Simulation summary

r²SCAN run on CaPbHfTiO6 (space group Pm), at 6 GPa (remark: doubtful: the cells may differ in a second way, such as a distortion that only some of them made, so their differences needn't come from the stated change) finished: unit-cell parameter a = 3.946 angstrom, b = 3.931 angstrom, cell parameter along the c axis = 8.054 angstrom, density ρ = 7.572 g/cm^3, nearest-neighbor distance averaged over all atoms = 2.027 angstrom, shortest center-to-vertex distance in the O coordination polyhedron = 1.775 angstrom
PBEsol run on yttrium tantalum niobium oxide Y2TaNbO8 (space group C2, monoclinic), uniaxial [001] strain of -1.5% finished: unit-cell parameter a = 6.929 angstrom, b = 10.96 angstrom, cell parameter along the c axis = 4.971 angstrom, density ρ = 6.679 g/cm^3, nearest-neighbor distance averaged over all atoms = 1.954 angstrom, shortest center-to-vertex distance in the O coordination polyhedron = 1.849 angstrom
PBEsol run on ZrTaC2 (space group R-3m) finished: unit-cell parameter a = 3.211 angstrom, cell parameter along the c axis = 15.81 angstrom, density ρ = 10.45 g/cm^3, nearest-neighbor distance averaged over all atoms = 2.254 angstrom
PBE run on TaNbAsP (space group Imm2, orthorhombic), biaxially strained by -2% in the (001) plane finished: unit-cell parameter a = 3.323 angstrom, b = 3.347 angstrom, cell parameter along the c axis = 11.85 angstrom, density ρ = 9.567 g/cm^3, nearest-neighbor distance averaged over all atoms = 2.545 angstrom, shortest center-to-vertex distance in the As coordination polyhedron = 2.592 angstrom
PBEsol run on hafnium niobium nitride HfNb3N4 (space group Pmm2, orthorhombic) finished: unit-cell parameter a = 2.991 angstrom, b = 5.483 angstrom, cell parameter along the c axis = 5.188 angstrom, density ρ = 10.02 g/cm^3, nearest-neighbor distance averaged over all atoms = 2.194 angstrom, shortest center-to-vertex distance in the N coordination polyhedron = 2.181 angstrom
PBE+U run on manganese zinc chromium oxide MnZnCr3O8 (space group P63mc, hexagonal) finished: unit-cell parameter a = 5.901 angstrom, cell parameter along the c axis = 9.620 angstrom
LDA run on TiSi3O8 (space group C2, monoclinic) (remark: doubtful) finished: unit-cell parameter a = 7.248 angstrom, cell parameter along the c axis = 7.271 angstrom
PBEsol run on BaAl2HfO6 (space group P4/mmm) finished: unit-cell parameter a = 3.727 angstrom, cell parameter along the c axis = 7.428 angstrom, density ρ = 7.497 g/cm^3, nearest-neighbor distance averaged over all atoms = 1.989 angstrom
PBEsol run on CaPbTi2O6 (space group P4/mmm), at 8 GPa finished: unit-cell parameter a = 5.428 angstrom, cell parameter along the c axis = 3.835 angstrom, density ρ = 6.452 g/cm^3, nearest-neighbor distance averaged over all atoms = 2.074 angstrom, shortest center-to-vertex distance in the Ca coordination polyhedron = 2.682 angstrom, d_max from Ca to its first coordination shell = 2.714 angstrom
PBE run on olivine lithium manganese arsenate (remark: not the ground state) finished: unit-cell parameter a = 10.84 angstrom, b = 6.218 angstrom, cell parameter along the c axis = 4.974 angstrom, density ρ = 3.979 g/cm^3, nearest-neighbor distance averaged over all atoms = 1.844 angstrom, shortest center-to-vertex distance in the As coordination polyhedron = 1.700 angstrom
rev-vdW-DF2 run on PbGeSSe (space group Pm, monoclinic), biaxially strained by -1.2% in the (001) plane finished: unit-cell parameter a = 4.331 angstrom, b = 3.992 angstrom, cell parameter along the c axis = 11.42 angstrom, density ρ = 6.574 g/cm^3, nearest-neighbor distance averaged over all atoms = 2.652 angstrom, shortest center-to-vertex distance in the Se coordination polyhedron = 2.608 angstrom
r²SCAN run on BaPt5 (space group P6/mmm), +1.5% biaxial strain in the (0001) plane finished: unit-cell parameter a = 5.667 angstrom, cell parameter along the c axis = 4.261 angstrom, density ρ = 15.59 g/cm^3, nearest-neighbor distance averaged over all atoms = 2.784 angstrom, shortest center-to-vertex distance in the Pt coordination polyhedron = 2.686 angstrom, d_max from Pt to its first coordination shell = 2.834 angstrom; vs experiment: unstrained BaPt5 (CaCu5 type, P6/mmm): a = 5.505, c = 4.342 Å (quenched high-temperature phase), density 16.21 g/cm³ (X-ray density, X-ray powder diffraction)
PBEsol run on α-MoSi2 (space group I4/mmm), at 3 GPa finished: unit-cell parameter a = 3.179 angstrom, cell parameter along the c axis = 7.799 angstrom, density ρ = 6.410 g/cm^3, nearest-neighbor distance averaged over all atoms = 2.582 angstrom, shortest center-to-vertex distance in the Mo coordination polyhedron = 2.591 angstrom, d_max from Mo to its first coordination shell = 2.611 angstrom; vs experiment: MoSi2 (C11, tetragonal, I4/mmm) at ambient pressure: density 6.24 g/cm³ (X-ray); MoSi2 (C11b, I4/mmm) at ambient pressure: a = 3.2, c = 7.86 Å
PBEsol run on yttrium scandium gallium nitride YScGaN3 (space group Cm, monoclinic), biaxially strained by -1% in the (001) plane finished: unit-cell parameter a = 14.18 angstrom, b = 3.177 angstrom, cell parameter along the c axis = 6.372 angstrom, density ρ = 5.824 g/cm^3, nearest-neighbor distance averaged over all atoms = 2.145 angstrom, shortest center-to-vertex distance in the Ga coordination polyhedron = 2.014 angstrom
PBEsol run on indium copper oxide InCuO (space group Cmme, orthorhombic) finished: unit-cell parameter a = 5.946 angstrom, b = 8.509 angstrom, cell parameter along the c axis = 4.038 angstrom, density ρ = 6.320 g/cm^3, nearest-neighbor distance averaged over all atoms = 1.992 angstrom
PBE+D3(BJ) run on HfZrSSe3 (space group P3m1, trigonal), biaxially strained by -1.5% in the (0001) plane finished: unit-cell parameter a = 3.645 angstrom, cell parameter along the c axis = 12.03 angstrom, density ρ = 6.465 g/cm^3, nearest-neighbor distance averaged over all atoms = 2.621 angstrom, shortest center-to-vertex distance in the Hf coordination polyhedron = 2.652 angstrom, d_max from Hf to its first coordination shell = 2.652 angstrom